DFT results

DFT (r2SCAN) predicts that a Zn atom (neighbours O at 1.94, 1.98 and 2.01 Å; H at 1.71 Å; nearest metal Zn at 3.01 Å; 1.71 Å from the defect) at an O vacancy holding two H (charge +2; as one H on metal and a hydroxyl; the missing O was bonded to 4 Zn; nearest metals Zn at 1.9 Å, Zn at 1.9 Å, Zn at 2.0 Å, Zn at 2.0 Å and Ga at 3.6 Å) in a-In–Ga–Zn–O with cation ratio In:Ga:Zn = 5:1:6 (remark: not checked against measurements; a learned potential made the glass; without the cell's charged background, about 0.2 eV higher per unit of positive charge; with the core hole its sign may differ) has an initial-state chemical shift of the Zn 1s binding energy from its mean in the defect-free film of 0.77 eV and an initial-state zinc 1s core-electron binding energy minus that of the same atom without the defect of 0.94 eV.
DFT (r2SCAN) predicts that a Zn atom (bonded to 4 O; 3.29 Å from the defect) at an O vacancy holding one H (charge -1; as H on metal; the missing O was bonded to 1 Ga and 3 Zn; nearest metals Zn at 1.7 Å, Ga at 2.1 Å, Zn at 2.5 Å, Zn at 2.8 Å and In at 2.8 Å) in a-In–Ga–Zn–O with cation ratio In:Ga:Zn = 2:1:2 (remark: not checked against measurements; a learned potential made the glass; it may ionize in a larger cell; metals trap two of the electrons, and in HSE06 such forms are almost never as stable as charge +1; without the cell's charged background, about 0.2 eV higher per unit of positive charge; with the core hole its sign may differ) has an initial-state chemical shift of the Zn 1s binding energy from its mean in the defect-free film of -0.51 eV and an initial-state zinc 1s core-electron binding energy minus that of the same atom without the defect of -0.36 eV.